DFT results

With r2SCAN+rVV10, we obtain for cubic SrTe(100) on monoclinic Ba3As14(001) a work of separation of 0.265 J/m², a shortest distance across of 3.19 Å and an interface dipole of -0.245 eV. Calculations on cubic YB6(111) on hexagonal ZnO(11-20) with r2SCAN+rVV10 yield a shortest distance across of 1.50 Å and an interface dipole of -0.513 eV. Calculations on the Rh2Ge/Ge(100) metal-semiconductor junction with r2SCAN yield an interface energy of 0.471 J/m². Calculations on In0.625Ga0.375As/AlAs0.4375Sb0.5625 on InP(001) with HSE06 + spin-orbit coupling yield an electron barrier from the first layer into the second of 0.974 eV, a hole barrier from the first layer into the second of -0.0304 eV, a calculated first layer's gap of 0.536 eV and a calculated second layer's gap of 1.48 eV. Calculations on tetragonal CuAl2(211) on cubic AlSb(110) with r2SCAN+rVV10 yield a shortest distance across of 2.37 Å and an interface dipole of -0.175 eV. Calculations on bct In(101) on tetragonal Nb5Ge3(101) with r2SCAN+rVV10 yield a work of separation of 2.37 J/m², a shortest distance across of 2.82 Å and a contact potential of 0.213 eV. With r2SCAN+rVV10, we obtain for monoclinic MgGeO3(010) on mullite-type Bi2Al4O9(100) a work of separation of 0.178 J/m², a shortest distance across of 2.66 Å and an interface dipole of -0.177 eV. With HSE06 + spin-orbit coupling, we obtain for the In0.5625Ga0.4375As0.0625Sb0.9375/In0.375Al0.625As0.625Sb0.375 heterojunction (substrate: In0.125Al0.875Sb(001)) an electron barrier from the first layer into the second of 0.228 eV, a hole barrier from the first layer into the second of 0.523 eV, a calculated first layer's gap of 0.190 eV and a calculated second layer's gap of 0.940 eV. Calculations on hexagonal CdS(0001)A on monoclinic Bi2Se3O10(100) with r2SCAN+rVV10 yield a work of separation of 0.770 J/m², a shortest distance across of 2.25 Å and an interface dipole of -1.16 eV. With r2SCAN+rVV10, we obtain for orthorhombic Cu2GeTe3(010) on cubic BaTe(100) (remark: this method failed a lab check: work of separation) a work of separation of 0.376 J/m². With r2SCAN, we obtain for the C49-TiSi2/InGaAs2(001) metal-semiconductor junction an interface energy of 0.437 J/m². Calculations on cubic K2Se(111) on α-B6O(0001) with r2SCAN+rVV10 yield a work of separation of 0.753 J/m², a shortest distance across of 2.14 Å and an interface dipole of -4.24 eV. Calculations on cubic KBr(100) on high-temperature BaSiO3(001) with r2SCAN+rVV10 with HSE06 band edges yield a valence offset (film less substrate) of 0.203 eV and a conduction offset (film less substrate) of -0.741 eV. With r2SCAN+rVV10, we obtain for hexagonal Ti(0001) on t-ZrO2(001) (remark: this method failed a lab check: work of separation) a work of separation of 3.34 J/m². Calculations on the (102) surface of ZnGa2GeP4 (space group I-4) with r2SCAN yield a surface energy of 0.91 J/m². Calculations on Pnma CaZrO3(010) on I4mm BaSrTi2O6(110) [perovskite (100)] with r2SCAN+rVV10 with HSE06 band edges yield a valence offset (film less substrate) of -0.475 eV and a conduction offset (film less substrate) of 1.85 eV. Calculations on Fm-3m NaCl(100) on P21/c SrNb2O6(011) with r2SCAN+rVV10 with HSE06 band edges yield a valence offset (film less substrate) of 0.0111 eV and a conduction offset (film less substrate) of 2.19 eV. With r2SCAN+rVV10, we obtain for tetragonal NbRu(111) on hexagonal AlN(10-10), coincidence cell 2 (remark: this method failed a lab check: work of separation) a work of separation of 2.81 J/m². Calculations on the trigonal HfTe2(0001)/B3 BeTe(111)B interface, coincidence cell 2 with r2SCAN+rVV10 with HSE06 band edges (remark: this method failed a lab check: a barrier's change between two metals on one substrate) yield an electron barrier of 2.42 eV and a hole barrier of -0.0320 eV. Calculations on monoclinic La2SiO5(10-1) on monoclinic As2Te3(001) with r2SCAN+rVV10 yield a work of separation of 0.377 J/m², a shortest distance across of 1.93 Å and an interface dipole of -0.633 eV. With r2SCAN+rVV10 with HSE06 band edges, we obtain for cubic NaBr(100) on tetragonal Ba3TiS5(001) a valence offset (film less substrate) of -3.29 eV and a conduction offset (film less substrate) of -0.152 eV. Calculations on TaV5C4 (space group C2/m) with r2SCAN yield a density of 7.43 g/cm³, an energy above competing phases of 111 meV/atom, a cohesive energy of 6.71 eV/atom and a states at Fermi level of 0.51 per eV per atom. With r2SCAN+rVV10 with HSE06 band edges, we obtain for benitoite-type BaTiSi3O9(0001) on hexagonal MoSe2(0001) a valence offset (film less substrate) of -2.55 eV and a conduction offset (film less substrate) of 1.12 eV. Calculations on MgZr3N (space group Pm-3m, #221) with r2SCAN yield a density of 5.62 g/cm³, an energy above competing phases of 34 meV/atom, a cohesive energy of 5.52 eV/atom and a states at Fermi level of 0.46 per eV per atom. Calculations on α-W(100) on orthorhombic AlGaN2(010) [wurtzite (10-10)] with r2SCAN+rVV10 yield a shortest distance across of 2.04 Å and an interface dipole of -0.201 eV. Calculations on the (530) surface of In4GaN5 (space group Cmc21) with r2SCAN yield a surface energy of 1.56 J/m². With r2SCAN+rVV10 with HSE06 band edges, we obtain for P6/mmm NdGa2(0001) on F-43m AlSb(111)A, fit 4 (remark: this method failed a lab check: a barrier's change between two metals on one substrate; 4f levels left out) an electron barrier of 0.561 eV and a hole barrier of 0.993 eV. Calculations on the α-Ga(111)/cubic C(110) interface, coincidence cell 4 with r2SCAN+rVV10 with HSE06 band edges (remark: this method failed a lab check: a barrier's change between two metals on one substrate) yield an electron barrier of 4.32 eV and a hole barrier of 0.980 eV. Calculations on P42/mnm CoF2(100) on I41/amd TiO2(101) with r2SCAN+rVV10 with HSE06 band edges yield a valence offset (film less substrate) of 0.340 eV and a conduction offset (film less substrate) of 1.72 eV. Calculations on CdZnOS (010) (space group Pca21, #29) with r2SCAN yield a surface energy of 0.44 J/m². Calculations on cubic MgAu(110) on B1 MgO(100), coincidence cell 2 with r2SCAN+rVV10 yield a shortest distance across of 2.13 Å and an interface dipole of 1.30 eV. Calculations on the InAs0.8125Sb0.1875/AlAs0.375Sb0.625 heterojunction (substrate: In0.9375Al0.0625As(001)) with HSE06 + spin-orbit coupling yield an electron barrier from the first layer into the second of 1.08 eV, a hole barrier from the first layer into the second of 0.199 eV, a calculated first layer's gap of 0.112 eV and a calculated second layer's gap of 1.39 eV.